DFT results

compound, case, functional, remark, isotropic ⁶⁹Ga hyperfine coupling [MHz], principal ⁶⁹Ga hyperfine value (smallest in size) [MHz], principal ⁶⁹Ga hyperfine value (middle in size) [MHz], principal ⁶⁹Ga hyperfine value (largest in size) [MHz]
"a-InGaZnO4 (low density, 4.75 g/cc)", "Ga atom (neighbours O at 1.82, 1.84, 1.97 and 2.02 Å; H at 1.95 Å; nearest metal Zn at 2.89 Å; 1.95 Å from the defect) at interstitial H (charge 0; as H on metal; nearest metals Zn at 1.7 Å, Ga at 2.0 Å, Zn at 3.3 Å, Zn at 3.7 Å and In at 3.7 Å)", HSE06 on r2SCAN geometries, a learned potential made the glass; the structure isn't a minimum in HSE06; this method's Ga and In couplings were 30 to 70% too small in two measured radicals; the isotropic part lacks core polarization; this form is never the stable one in HSE06, -144, -131, -147, -153
amorphous Ga2O3, "Ga atom (neighbours O at 1.84, 1.86 and 1.91 Å; nearest metal Ga at 3.00 Å; 1.6 Å from the defect) with the most spin in its sphere at an O vacancy (charge +1; the missing O was bonded to 3 Ga; nearest metals Ga at 1.6 Å, Ga at 1.9 Å, Ga at 2.3 Å, Ga at 3.0 Å and Ga at 3.7 Å)", LAK on r2SCAN geometries, not checked against measurements; a learned potential made the glass; the isotropic part lacks core polarization; this form is never the stable one in HSE06, 2092, 2009, 2012, 2255